Computed values

Compound	Space group	Case	Functional	Remark	Calculated energy band gap [eV]	experiment
rhombohedral BaIrIn<sub>2</sub>	R3m	-	LDA	-	0.00	-
FeCo6Ga5	Cmmm	-	HSE06	-	0.00	-
monoclinic WReS<sub>3</sub>Se	Cm	2D form, 2-layer	HISS+SOC	-	0.00	-
La4AgIn	P4/mmm	(110) surface, 8.3 Å film	HSE06	-	0.00	-
Y3Ag2In	P4/mmm	(110) surface, 7.6 Å film	HSE06	-	0.00	-
(101)-oriented tetragonal BaSr<sub>2</sub>Fe<sub>2</sub>O<sub>6</sub> surface	I4/mmm	7.6 Å slab	HSE06	not the ground state	2.06	-
Cu2InAlS3Se	P1	-	PBE0	-	2.68	-
RbZnP	P-6m2	(11-20) surface, 8.1 Å film	r2SCAN+D3(BJ)	-	1.64	-
trigonal Ag<sub>5</sub>Cu	P-3m1	-	HSE12s	-	0.00	-
(11-20)-oriented trigonal Co<sub>4</sub>PdNi surface	P3m1	3.8 Å slab	GGA-PBEsol	-	0.00	-
tetragonal ordered Zn<sub>2</sub>Si<sub>0.5</sub>Ge<sub>0.5</sub>Se<sub>4</sub>	I-4	-	r²SCAN	-	1.11	-
(11-20)-oriented trigonal ordered W<sub>0.5</sub>Mo<sub>0.5</sub>AlN<sub>2</sub> surface	P3m1	4.5 Å slab	HSE06	-	0.56	-
(100)-oriented tetragonal Y<sub>2</sub>Au<sub>2</sub>Bi surface	P4/mbm	11.8 Å slab	HSE06	-	0.00	-
(110)-oriented cubic LiBa<sub>2</sub>RuO<sub>6</sub> surface	Fm-3m	11.3 Å slab	PBEsol+DMFT	-	0.00	-
WMoGe2Si2	P4/mmm	(110) surface, 4.6 Å film	r2SCAN+SOC	-	0.00	-
TaPt2Se3Te3	Cm	(010) surface, 3.8 Å film	r²SCAN	-	0.00	-
monoclinic Sr<sub>3</sub>RhC<sub>3</sub>P<sub>2</sub>N	Pm	-	N12	-	0.24	-
(10-10)-oriented hexagonal Al<sub>2</sub>O<sub>3</sub> surface	P6<sub>3</sub>/mmc	5.2 Å slab	sX-LDA	-	4.52	bulk Al2O3 (α, R-3c): band gap 8.8 eV (300 K)
ScHfSn	P4/nmm	(100) surface, 12.5 Å film	HSE06	-	0.00	-
PtSnSe	-	(100) surface slab, approximately 9 Å thick, with Ge on the outermost Sn sites	HISS	-	0.51	-
(001)-oriented trirutile NiTa<sub>2</sub>O<sub>6</sub> surface	-	13.5 Å slab	HSE06	-	3.93	-
(11-20)-oriented rhombohedral Mg<sub>2</sub>Pb<sub>2</sub>SnS<sub>5</sub> surface	R3m	5.9 Å slab	HISS	-	1.41	-
CePd2Al7In	Cm	-	HSE12s	-	0.00	-
(111)-oriented Cu3Au-type Pt<sub>3</sub>Sn surface	-	11.6 Å slab	r²SCAN	-	0.00	-